Calculations on ZnHfTeO₆ [P321] with r²SCANh yield a V/N of 11.7 Å3/atom.
With PBEsol, we obtain for Ca2MgCu3 [P63/mmc] a V/N of 18.8 Å3/atom.
With r2SCAN, we obtain for Na₂Mn₂MoN₄ [I4̄2m] a V/N of 16.0 Å3/atom.
With r²SCAN+U, we obtain for Sr2FeRuO6 [Fm-3m] a V/N of 12.1 Å3/atom.
With HSE06+D3, we obtain for AgAu3I4 [C2/m] a V/N of 31.2 Å3/atom.
Calculations on LiFeIO₆ [P312] with r2SCAN yield a V/N of 11.0 Å3/atom.
With PBE, we obtain for Tb₄Nb₂O₁₁ [Cm] a V/N of 13.1 Å3/atom.
Calculations on CrV₅O₆ [P1̄] with r²SCAN+U yield a V/N of 10.2 Å3/atom.
Calculations on BaMg₂P₂ [P3̄m1] with rev-vdW-DF2 yield a V/N of 24.9 Å3/atom.
Calculations on Ca₄Zr₃TiO₁₂ [P1̄] with HSE06 yield a V/N of 12.4 Å3/atom.
With r²SCAN+rVV10, we obtain for cubic antiperovskite Ba₃BiN a V/N of 33.5 Å3/atom.
With r2SCAN, we obtain for RbKLaTaO₅ [P4/nmm] a V/N of 17.4 Å3/atom.